First-principles data

At the harmonic transition-state theory on r2SCAN+rVV10//rev-vdW-DF2 level, the surface reaction cyclo[C(CHCH)CCHCHCHCH](ads) → cyclo[C(CCH)CCHCHCHCH](ads) + H(ads) on Ru(10-15) (remark: the same calculation in rev-vdW-DF2 missed its lab check on barriers) shows a log10 of the forward rate constant in s⁻¹ (200 °C) of 11.4, a log10 of the forward rate constant in s⁻¹ (300 °C) of 11.7, a log10 of the forward rate constant in s⁻¹ (400 °C) of 12.0 and a log10 of the backward rate constant in s⁻¹ (300 °C, per site at unit coverages) of 6.9.
At the harmonic transition-state theory on rev-vdW-DF2 level, Mo(PF2)(PF3)2* → Mo(PF2)(PF3)* + PF3* on Mo(110) (remark: this method missed its lab check on barriers; further bonds break past the saddle) shows a log10 of the forward rate constant in s⁻¹ (200 °C) of 8.5, a log10 of the forward rate constant in s⁻¹ (300 °C) of 9.2, a log10 of the forward rate constant in s⁻¹ (400 °C) of 9.7 and a log10 of the backward rate constant in s⁻¹ (300 °C, per site at unit coverages) of 2.6.